Crystal; Space group; System; Method; Remark; Result
La3PtCu; C2/m; (010) surface, 8.1 Å film; DFT-PBEsol; -; surface energy σ 1.1 J/m^2
Mg8SiSn3; Pm-3m; -; WC; -; theoretical electronic band gap 0.0 eV
Ni2SmB2C; #139; -; BEEF-vdW; -; total magnetic moment per atom 0.9 μ_B/atom
InSbCl6; #149; neutral chlorine-site vacancy, relative to the pure elements, supercell of 24 atoms; r²SCAN+D3(BJ)-ATM; doubtful: it includes the strain energy of another functional's geometry; ΔEf 2.8 eV